* Si2CN4 (silicon carbodiimide nitride) in No. 41, Cr dopant on a C site (Cr_C): r2SCAN (remark: this charge state isn't settled) net atomic charge of Cr from Bader analysis, defect charge state -1 1.61 e